According to r2SCAN+rVV10 shifted to the HSE06 gap, monoclinic Na2Ag2ThSe4 [No. 12] has a calculated blueshift of the absorption onset from the bandgap of 0.35 eV, a direct absorption onset at α = 10 μm⁻¹ of 3.04 eV, an α at 589 nm (direct transitions only) of 0.51 per μm and a theoretical maximum power conversion efficiency of a 0.5 μm thick solar cell from direct absorption of 17.5 %. At the r2SCAN+rVV10 shifted to the HSE06 gap level, ReBrCl6 [C2/c] shows a calculated blueshift of the absorption onset from the bandgap of 0.03 eV, a direct absorption onset at α = 10 μm⁻¹ of 2.14 eV, an α at 589 nm (direct transitions only) of 4.1 per μm and a theoretical maximum power conversion efficiency of a 0.5 μm thick solar cell from direct absorption of 28.9 %. According to r2SCAN+rVV10 shifted to the HSE06 gap, monoclinic CeTe4Br6 [No. 12] has a calculated blueshift of the absorption onset from the bandgap of 0.06 eV, a direct absorption onset at α = 10 μm⁻¹ of 1.44 eV, an α at 589 nm (direct transitions only) of 21 per μm and a theoretical maximum power conversion efficiency of a 0.5 μm thick solar cell from direct absorption of 31.0 %. According to r2SCAN+rVV10 shifted to the HSE06 gap, AlSb2Te2BrCl4 [C2/c] has a calculated blueshift of the absorption onset from the bandgap of 0.58 eV, a direct absorption onset at α = 10 μm⁻¹ of 2.49 eV, an α at 589 nm (direct transitions only) of 3.5 per μm and a theoretical maximum power conversion efficiency of a 0.5 μm thick solar cell from direct absorption of 16.2 %. At the r2SCAN shifted to the HSE06 gap level, AgZnRuF6 [P-31c] shows a calculated blueshift of the absorption onset from the bandgap of 0.01 eV, a direct absorption onset at α = 10 μm⁻¹ of 5.28 eV, an α at 589 nm (direct transitions only) of 0.00 per μm and a theoretical maximum power conversion efficiency of a 0.5 μm thick solar cell from direct absorption of 4.8 %. At the r2SCAN+rVV10 shifted to the HSE06 gap level, orthorhombic K5OI2Br [No. 71] shows a calculated blueshift of the absorption onset from the bandgap of 0.55 eV, a direct absorption onset at α = 10 μm⁻¹ of 5.35 eV, an α at 589 nm (direct transitions only) of 0.00 per μm and a theoretical maximum power conversion efficiency of a 0.5 μm thick solar cell from direct absorption of 3.6 %. At the r2SCAN shifted to the HSE06 gap level, tetragonal Ca4BiPO [No. 107] shows a calculated blueshift of the absorption onset from the bandgap of 0.16 eV, a direct absorption onset at α = 10 μm⁻¹ of 2.65 eV, an α at 589 nm (direct transitions only) of 5.0 per μm and a theoretical maximum power conversion efficiency of a 0.5 μm thick solar cell from direct absorption of 22.1 %. At the r2SCAN+U shifted to the HSE06 gap level, monoclinic CuCo(PO4)2 [No. 11] shows a calculated blueshift of the absorption onset from the bandgap of 0.00 eV, a direct absorption onset at α = 10 μm⁻¹ of 1.81 eV, an α at 589 nm (direct transitions only) of 8.7 per μm and a theoretical maximum power conversion efficiency of a 0.5 μm thick solar cell from direct absorption of 33.5 %. According to r2SCAN+rVV10 shifted to the HSE06 gap, orthorhombic BaAgPuSe3 [No. 63] has a calculated blueshift of the absorption onset from the bandgap of 0.42 eV, a direct absorption onset at α = 10 μm⁻¹ of 2.24 eV, an α at 589 nm (direct transitions only) of 5.8 per μm and a theoretical maximum power conversion efficiency of a 0.5 μm thick solar cell from direct absorption of 19.0 %. At the r2SCAN+rVV10 shifted to the HSE06 gap level, triclinic C19H16N2O4 [No. 1] shows a calculated blueshift of the absorption onset from the bandgap of 0.46 eV, a direct absorption onset at α = 10 μm⁻¹ of 3.57 eV, an α at 589 nm (direct transitions only) of 0.00 per μm and a theoretical maximum power conversion efficiency of a 0.5 μm thick solar cell from direct absorption of 1.9 %. According to r2SCAN shifted to the HSE06 gap, orthorhombic ordered Ba1.5Sr0.5Si [No. 26] has a calculated blueshift of the absorption onset from the bandgap of 0.06 eV, a direct absorption onset at α = 10 μm⁻¹ of 1.30 eV, an α at 589 nm (direct transitions only) of 63 per μm and a theoretical maximum power conversion efficiency of a 0.5 μm thick solar cell from direct absorption of 17.5 %. According to r2SCAN shifted to the HSE06 gap, orthorhombic NaBa2Cu3O6 [No. 69] has a calculated blueshift of the absorption onset from the bandgap of 0.10 eV, a direct absorption onset at α = 10 μm⁻¹ of 2.33 eV, an α at 589 nm (direct transitions only) of 0.60 per μm and a theoretical maximum power conversion efficiency of a 0.5 μm thick solar cell from direct absorption of 13.6 %. At the r2SCAN shifted to the HSE06 gap + SOC level, rhombohedral NaScTe2 [No. 166] shows a calculated blueshift of the absorption onset from the bandgap of 0.73 eV, a direct absorption onset at α = 10 μm⁻¹ of 2.24 eV, an α at 589 nm (direct transitions only) of 6.7 per μm and a theoretical maximum power conversion efficiency of a 0.5 μm thick solar cell from direct absorption of 13.2 %. At the r2SCAN+rVV10 shifted to the HSE06 gap level, K3CrPu2Se6 [C2/m] shows a calculated blueshift of the absorption onset from the bandgap of 0.23 eV, a direct absorption onset at α = 10 μm⁻¹ of 1.79 eV, an α at 589 nm (direct transitions only) of 15 per μm and a theoretical maximum power conversion efficiency of a 0.5 μm thick solar cell from direct absorption of 24.7 %. At the r2SCAN shifted to the HSE06 gap level, tetragonal Eu2IrH5 [No. 107] shows a calculated blueshift of the absorption onset from the bandgap of 0.17 eV, a direct absorption onset at α = 10 μm⁻¹ of 1.12 eV, an α at 589 nm (direct transitions only) of 30 per μm and a theoretical maximum power conversion efficiency of a 0.5 μm thick solar cell from direct absorption of 25.4 %. At the r2SCAN+rVV10 shifted to the HSE06 gap level, orthorhombic Ca3GaAs3 [No. 64] shows a calculated blueshift of the absorption onset from the bandgap of 0.64 eV, a direct absorption onset at α = 10 μm⁻¹ of 2.26 eV, an α at 589 nm (direct transitions only) of 4.1 per μm and a theoretical maximum power conversion efficiency of a 0.5 μm thick solar cell from direct absorption of 18.2 %.